Calculated properties

- reaction NiCp(NO)* → Ni(NO)* + (Cp)* on Ni-terminated δ-Ni2Si(100) (axes b < a < c) precovered with 22.9 Ni per nm², simulation cell of 1.05 nm² in the surface plane: rev-vdW-DF2 (remark: the saddle has no imaginary mode on a rigid slab) TS Ni···C distance (bond cleavage) 2.28 Å, Bader charge on the adsorbate in the transition state (net) -0.62 e, ZPE(TS) − ZPE(reactant state) -0.03 eV
- reaction Ni(cyclo[C(CHCH3)CHCHCHCH])(EtCp)* → Ni(EtCp)* + cyclo[C(CHCH3)CHCHCHCH]* on Al-terminated Ni2Al3(10-11): rev-vdW-DF2 TS Ni···C distance (bond cleavage) 2.40 Å, ν‡ (magnitude of the imaginary frequency, fixed slab) 81 cm⁻¹, Bader charge on the adsorbate in the transition state (net) -3.70 e, ZPE(TS) − ZPE(reactant state) -0.02 eV